Computed values

formula, space group, system, theory, remark, ⁸⁹Y principal hyperfine coupling constant (smallest in magnitude) [MHz], ⁸⁹Y HFC principal value (middle in magnitude) [MHz], ⁸⁹Y principal hyperfine coupling constant (largest in magnitude) [MHz]
ordered Hf0.5Zr0.5O2, "Pc, #7", "nearest-neighbor Y_Zr–Al_Zr pair, polar orthorhombic phase, Hf and Zr in alternate (001) planes, charge -1, spin 1/2, about C1 symmetry, nucleus: Y with 8 O at 2.14 to 3.04 Å, part of the defect, 2.58 Å from the atom with the most spin", DFT-HSE06, this charge is never the stable one; the isotropic part lacks core polarization, 1.17, 1.21, -1.49